Simulation summary

Mg2Ag5Ga3 in #87; r2SCAN; net spin moment: 0.00 μB/atom
PbThF6 in I41/amd; r2SCAN+rVV10; ΔE_f: -3.71 eV/atom
RbEu(CO3)2 in #148; r2SCAN (remark: the magnetic order is undecided); site magnetic moment (max.): 5.97 μ_B; μ_0M_s: 0.45 T; ferromagnetic stabilization energy relative to the lowest competing magnetic order: 0.0 meV per magnetic atom
K3SrMgSbO6 in C2; r2SCAN; density ρ: 4.18 g/cc; formation energy ΔE_cp relative to the most competing phases: 39 meV/atom; energy of cohesion: 4.25 eV/atom
ScIrGa in #189; r2SCAN; net spin moment: 0.00 μB/atom
Na2H2S3O10F2 in #13; r2SCAN+rVV10; density ρ: 2.37 g/cc; formation energy ΔE_cp relative to the most competing phases: 20 meV/atom; energy of cohesion: 4.11 eV/atom
Li4Cr3O8 in #5; r2SCAN+U; cell volume per atom: 8.8 Å³ per atom
Mn6Zn2N in #139, (101) slab; r2SCAN; work function φ: 4.62 eV